## gas-phase ion-pair formation e⁻ + SH(OiPr) → S(OiPr)⁺ + H⁻ + e⁻
B2GP-PLYP-D3(BJ)//ωB97X-D3(BJ) results
remark: not checked against measurements
0 K thermochemical limit for the reaction: 10.92 eV

## O atom adsorbed on Rh(111) at an O precoverage of 11.9 nm⁻², slab area 1.01 × 10⁻¹⁴ cm² per cell
RPBE//rev-vdW-DF2 results
remark: the same calculation in rev-vdW-DF2 missed its lab check on clean surfaces
formation energy relative to H2O(g) and H2(g): 1.95 eV
adsorption energy penalty vs. the clean surface (positive = weaker binding): 1.34 eV

## SiGe (F-43m) at a substitutional Bi doping level of 7.3×10²⁰ cm⁻³ (Si-site dopant fraction x = 3.12%), neutral dopants arranged periodically in an ordered alloy, fixed undoped r2SCAN cell, without spin-orbit interaction
LAK on r2SCAN geometries results
remark: not checked against measurements
Fermi level position above the CBM (pristine host, same electron density, compensating jellium): 0.226 eV

## single CO2 molecule on free-standing 1L h-BN with a triangular N-centred four-atom vacancy whose 6 edge atoms are replaced by O
HSE06-D3(BJ) on r2SCAN+rVV10 geometries results
remark: r2SCAN+rVV10 missed its lab check on the few such cases measured; partly strain, at r2SCAN+rVV10's lattice constant
energy of the penetration transition state with respect to the free gas: 0.48 eV
activation barrier E_a for the physisorbed species to penetrate the sheet: 0.68 eV
overall permeation barrier measured from the well inside the opening: 0.34 eV

## freestanding (100)-oriented antipolar Pbca ZrO2 thin film with a thickness of 6 cation layers, indexed with a = 10.1 Å, b = 5.3 Å, c = 5.1 Å, coverage of 2 HCl per 27 Å² on each surface
r2SCAN on r2SCAN+rVV10 geometries results
remark: not checked against measurements
specific surface energy (mean of both faces, relative to the crystal and free HCl at 0 K): -0.26 J m⁻²
excess energy over the bulk monoclinic (P21/c) polymorph and free HCl molecules at 0 K: -32.8 meV per cation
energy of the uncleaved crystal above the bulk monoclinic phase (space group P21/c): 39.8 meV per cation
[E(slab + n HCl) − E(bare slab) − n E(HCl)]/n: -1.786 eV

## Mo in Im-3m, free-standing 0.67 nm thick (110) film, 3 atomic layers thick, top surface covered by an ordered nitrogen overlayer at 7.1 atoms nm⁻², T = 300 K, current ∥ [001]
r²SCAN results
remark: not checked against measurements
G_ball/W: 7.83 G₀/nm
Sharvin conductance per unit cross section G_Sh/A: 0.907 ×10¹⁵ S/m²
area-normalized ballistic conductance relative to bulk: 0.736
conductivity relative to bulk at the same constant relaxation time: 0.528
ballistic conductance ratio G/G_clean (same crystallographic direction): 0.611

## otherwise H-terminated Si(001)-(2×1), reaction CH2CH(CH3)2* → H* + CH2C(CH3)2(g) (β-hydride elimination; the group's β H atom goes to the Si atom that bore the alkyl) at the two atoms of one dimer (Si-CH2CH(CH3)2 and Si-H), simulation box cross-sectional area: 2.36 nm2
HSE06-D3(BJ)//r2SCAN+rVV10 results
remark: its k-points omit Γ, so the gap may be too wide
theoretical thin-slab E_g including surface states prior to reaction: 2.41 eV
vacuum-referenced highest occupied level of the unreacted slab: -5.51 eV
pre-reaction slab LUMO (vs. vacuum): -3.10 eV
theoretical thin-slab band gap with surface states for the activated complex: 1.56 eV
theoretical electronic gap of the thin slab model with its surface states following the reaction and release of any volatile product: 2.41 eV
E_HOMO − E_vac of the slab after the reaction step with any gaseous product removed: -5.63 eV

## the reaction Al(Me-amd)(CH3)* → Al(CH3)* + Me-amd* on Ru(10-11), Me-amd: N,N'-dimethylacetamidinate
harmonic transition-state theory on optB88-vdW//rev-vdW-DF2 results
remark: the same calculation in rev-vdW-DF2 missed its lab check on barriers
log10(k_1/s⁻¹), forward step, T = 200 °C: 9.2
log10(k_1/s⁻¹), forward step, T = 300 °C: 9.9
log10(k_1/s⁻¹), forward step, T = 400 °C: 10.3
common logarithm of the rate constant of the back reaction in s⁻¹ per site, at 300 °C and unit coverages: 7.0

## breaking of the Ge-Si bond in a cluster model of SiGe, Ge(SiH3)3-SiH3, on reaction with F⁻ in the aqueous phase, extra explicit H2O: 3, etchant: 1 mol/L, pathway: direct, no adduct
ωB97M-V/C-PCM//B3LYP-D4 results
remark: this method missed its lab check; ωB97M-V's barriers for Ge and SiGe are far above those from measured etch rates
ΔG‡ at 25 °C (maximum rise in G from the reactants or any prior minimum): 180.9 kJ mol⁻¹
log10 of the pseudo-first-order Eyring rate constant per bond in s⁻¹ at 25 °C and 1 mol/L etchant: -18.9

## Cl on O's site in amorphous InGaZnO4 of low density (5.24 g/cm³), mean over sites
HISS results
remark: a learned potential made the glass; not checked against measurements; some of its traps are shallow in r2SCAN, and may ionise in a larger cell
transition level ε(+1/-1) measured down from the CBM: -0.24 eV

## GaMe3 adsorbed on bare β-Ga2O3(010), coverage 0.73 per nm², intact
ωB97M-V//r2SCAN+rVV10 results
remark: not checked against measurements; the surface is metastable, as it has a lower form; at best metastable, as a reacted form is lower in r2SCAN+rVV10
adsorption energy, defined as E(adsorbate/surface) − E(surface) − E(free adsorbate): -1.48 eV

## gas-phase dissociation AsMe2⁺ → AsMe + CH3⁺
ωB97M-V//ωB97X-D3(BJ) results
remark: not checked against measurements
dissociation energy (T = 0 K): 4.53 eV

## amorphous gallium zinc oxide with an atomic Ga:Zn ratio of 1:2, O atom (bonded to 1 Ga and 2 Zn; 2.72 Å from the defect) at an O vacancy holding one H (charge +1; as H on metal; the missing O was bonded to 2 Ga and 2 Zn; nearest metals Ga at 1.7 Å, Zn at 2.5 Å, Zn at 2.7 Å, Zn at 3.4 Å and Ga at 3.6 Å)
r²SCAN results
remark: not checked against measurements; a learned potential made the glass; includes a lasting rearrangement of the glass; without the cell's charged background, about 0.2 eV higher per unit of positive charge; with the core hole its sign may differ
ΔE_B(O 1s, initial state) with respect to the pristine-film O average: -0.52 eV
change in the atom's initial-state O 1s binding energy on introducing the defect: 0.17 eV

## alpha-Al2O3, C interstitial, direction-averaged, q = +4, n_def = 1e20 cm⁻³, carrier-phonon scattering not included
r2SCAN + T-matrix and Boltzmann transport results
remark: this method missed its lab check on dopants that give free carriers; the defect's scattering is probably a little low
lattice thermal conductivity at 300 K with a boundary scattering length of 20 nm: 9.82 W m⁻¹ K⁻¹
lattice thermal conductivity at 300 K with a boundary scattering length of 100 nm: 15.7 W m⁻¹ K⁻¹
lattice thermal conductivity at 300 K with a boundary scattering length of 1000 nm: 23.8 W m⁻¹ K⁻¹

## gas-phase reaction BBr3 → BBr2 + Br
a collision-limit estimate on CCSD(T)//PBE0-D3(BJ) with Lindemann falloff results
remark: not checked against measurements
log10 of an upper bound on the rate constant in s⁻¹ at 300 °C, in 100 Pa of N2: -23.8

## wurtzite AlN in P63mc, Ge on N's site, net spin 2 μB at charge +3 and 3 μB at charge +2
DD-r2SCAN + one-dimensional multiphonon theory with HSE06 coupling results
remark: one charge is never the lowest (negative U); one vibration describes it poorly; from an extrapolated curve; the repulsion is overstated; such values missed their lab check badly, and real capture can be far faster
hole capture cross section by direct multiphonon emission at 300 K for the defect in charge state +2: 8.5e-20 cm²